formula	symmetry	case	functional	remark	result	expt.
zinc-blende BN(110) surface	-	film thickness 3.8 Å	DFT-PBE	-	calculated energy band gap 0.48 eV	bulk BN (zincblende, F-43m): band gap = 6.4 eV (300 K)
Ta$_{5}$NbC$_{6}$	P2/m, #10	-	TPSS	doubtful: it includes the strain energy of another functional's geometry	ΔE$_{f}$ -0.68 eV atom⁻¹	-
HfGeO4	Cmmm	(100) surface, 13.1 Å film	DFT-PBE	doubtful: it includes the strain energy of another functional's geometry	specific surface energy 0.76 J/m^2	-
WAlN$_{2}$(11$\bar{2}$0) surface	P3m1, #156	film thickness 7.4 Å	DFT-PBEsol	-	specific surface energy 1.53 J/m^2	-
W$_{3}$Mo$_{2}$(010) surface	Fmmm, #69	film thickness 8.9 Å	RPBE	doubtful	N(E) within ~0.2 eV of E$_{F}$ 0.824 states/eV per atom	-
ZrTiNO	R3m, #160	niobium substituting for titanium, 25% Nb-doped	DFT (r2SCAN)	-	cell parameter a 3.163 Å; length of lattice vector c 15.44 Å; ⟨d$_{NN}$⟩ (dopant site, 6-fold coordination) 2.242 Å; volume change per atom 1.791 %	-
HfSi3O8	C2/m	-	DFT-PBEsol	-	cell parameter a 8.569 Å; cell parameter along the b axis 5.738 Å; length of lattice vector c 4.357 Å; lattice parameter β (conventional cell) 92.39 °	-
monoclinic HfO$_{2}$(010) surface	P2$_{1}$/c, #14	film thickness 10.3 Å	DFT-PBEsol	-	ionisation energy 3.64 eV	-